{"compound": "bare TiN(100)", "system": "reaction [C6H6N]* + TiBr4 → Br* + [C6H6N]TiBr3 at a full inhibitor layer of aniline (bound by aniline → C6H6N* + ½ H2; 4.5 per nm²), 1.78 nm² cell, gas at 10 Pa", "method": "transition-state theory on optB88-vdW//r2SCAN+rVV10", "remark": "not checked against measurements; other bonds change too; with estimated vibrations", "log10 of the net rate per site in s⁻¹, ignoring competing reactions (250 °C)": -17.4, "log10 of the net rate per site in s⁻¹, ignoring competing reactions (400 °C)": -13.8, "log10 of the net rate per site in s⁻¹, ignoring competing reactions (550 °C)": -11.4}
{"compound": "amorphous HfO₂ with 6.7×10¹⁴ OH/cm²", "system": "reaction [C7H5O2]* + HfCl4 → Cl* + [C7H5O2]HfCl3* at a full inhibitor layer of benzoic acid (bound by PhCOOH + OH* → C7H5O2* + H2O; 5.0 per nm²), 1.19 nm² cell, gas at 10 Pa", "method": "transition-state theory on optB88-vdW//r2SCAN+rVV10", "remark": "not checked against measurements; from a constrained structure, not a true saddle; one patch of a glass that a learned potential made; the final products' energy is unknown; with estimated vibrations", "log10 of the net rate per site in s⁻¹, ignoring competing reactions (150 °C)": -39.3, "log10 of the net rate per site in s⁻¹, ignoring competing reactions (250 °C)": -32.0, "log10 of the net rate per site in s⁻¹, ignoring competing reactions (350 °C)": -27.1}
{"compound": "bare Ru(0001)", "system": "reaction [C4H9S]* + Hf(MeCp)2Me2 → Me* + [C4H9S]Hf(MeCp)2Me (Hf(MeCp)2Me2 = dimethylbis(methylcyclopentadienyl)hafnium) at a full inhibitor layer of butanethiol (bound by BuSH → C4H9S* + ½ H2; 5.7 per nm²), 1.57 nm² cell, gas at 10 Pa", "method": "transition-state theory on optB88-vdW//r2SCAN+rVV10", "remark": "not checked against measurements; a structure isn't fully relaxed; an inhibitor lifts off the surface, over an unknown barrier; from a constrained structure, not a true saddle; the final products' energy is unknown; with estimated vibrations", "log10 of the net rate per site in s⁻¹, ignoring competing reactions (150 °C)": -35.6, "log10 of the net rate per site in s⁻¹, ignoring competing reactions (250 °C)": -29.5, "log10 of the net rate per site in s⁻¹, ignoring competing reactions (350 °C)": -25.2}
{"compound": "bare W(110)", "system": "tetrakis(dimethylamido)hafnium adsorbed on a full inhibitor layer of (tert-butyl)(dimethylamino)dimethylsilane (bound by SiMe2(tBu)(NMe2) → SiC8H20N* + ½ H2; 2.0 per nm²), 1.48 nm² cell", "method": "r2SCAN+rVV10", "shortest distance from the molecule's Hf to an inhibitor's C [Å]": 3.78, "height of the precursor's Hf above the undisturbed layer's top heavy atom [Å]": 2.2, "net Bader charge of the adsorbed molecule [e]": 0.01}
{"compound": "amorphous SiO₂ with 4.1×10¹⁴ OH/cm²", "system": "reaction Co(CO)3(NO) → Co(CO)2(NO)* + CO at a full inhibitor layer of (dimethylamino)trimethylsilane (bound by SiMe3(NMe2) + H* → SiC3H9* + C2H7N; 2.8 per nm²), less one molecule per cell,, 1.45 nm² cell, gas at 10 Pa", "method": "transition-state theory on ωB97M-V//r2SCAN+rVV10", "remark": "not checked against measurements; from a constrained structure, not a true saddle; its electronic state is in doubt; one patch of a glass that a learned potential made; the slab has a lower form; with estimated vibrations", "Arrhenius activation energy of the reaction from the adsorbed state (250 °C) [eV]": 1.15, "log10 of the rate constant of the reaction from the adsorbed state in s⁻¹ (250 °C)": 2.5, "log10 of the reverse rate constant in s⁻¹ (250 °C)": 10.2, "log10 of the reaction probability per collision (250 °C)": -9.4}
{"compound": "clean Cu(100)", "system": "reaction MoCl5 → MoCl4* + Cl* at a full inhibitor layer of butanethiol (bound by BuSH → C4H9S* + ½ H2; 5.9 per nm²), less one molecule per cell,, 1.01 nm² cell", "method": "r2SCAN+rVV10", "remark": "an inhibitor lifts off the surface, over an unknown barrier; includes a rearrangement of the surface; the inhibitors move aside, over an unknown barrier; the reference layer relaxed to a lower form", "Bader charge of the reacting Mo atom at the transition state [e]": 1.70, "Bader charge of the reacting Cl atom at the transition state [e]": -0.61}